reaction SiCH3* → CH3* + Si* on Si-terminated tetragonal WSi2(112)
functional: harmonic transition-state theory on r2SCAN+rVV10//rev-vdW-DF2
remark: the same calculation in rev-vdW-DF2 missed its lab check on barriers
log10 of the forward rate constant in s⁻¹ at 200 °C: 0.7
log10 of the forward rate constant in s⁻¹ at 300 °C: 2.9
log10 of the forward rate constant in s⁻¹ at 400 °C: 4.4
log10 of the backward rate constant in site⁻¹ s⁻¹ at 300 °C and unit coverages: -1.0

CH2CC_ads → CH2C_ads + C_ads on Mo2N(001) (β phase, Mo/N surface termination)
functional: harmonic transition-state theory on RPBE//rev-vdW-DF2
remark: the program warned about an electronic state
log10 of the forward rate constant in s⁻¹ at 200 °C: -2.1
log10 of the forward rate constant in s⁻¹ at 300 °C: 0.8
log10 of the forward rate constant in s⁻¹ at 400 °C: 2.8

CH3CH(CH3)O(ads) → CH3C(CH3)O(ads) + H(ads) on TiN(100) with mixed N/Ti termination
functional: harmonic transition-state theory on r2SCAN+rVV10//rev-vdW-DF2
remark: the same calculation in rev-vdW-DF2 missed its lab check on barriers
log10 of the forward rate constant in s⁻¹ at 200 °C: 0.2
log10 of the forward rate constant in s⁻¹ at 300 °C: 2.6
log10 of the forward rate constant in s⁻¹ at 400 °C: 4.3
log10 of the backward rate constant in site⁻¹ s⁻¹ at 300 °C and unit coverages: 11.8

the reaction CH3CH(CH3)O* → CH3C(CH3)O* + H* on Ni(111)
functional: harmonic transition-state theory on RPBE//rev-vdW-DF2
log10 of the forward rate constant in s⁻¹ at 200 °C: 3.7
log10 of the forward rate constant in s⁻¹ at 300 °C: 5.3
log10 of the forward rate constant in s⁻¹ at 400 °C: 6.5
log10 of the backward rate constant in site⁻¹ s⁻¹ at 300 °C and unit coverages: 8.7